Crystal & Symmetry & Theory & Largest atom-resolved magnetic moment [μB] & μ$_{0M}$ [T] & Energetic preference for ferromagnetism over the lowest-lying alternative ordering [meV per magnetic atom] \\
\hline
F$_6$IrRb$_2$ & #164 & r2SCAN meta-GGA & 0.52 & 0.00 & -1 \\
Rb2ReBr6 & Fm-3m & r²SCAN+rVV10 & 1.97 & 0.00 & -17 \\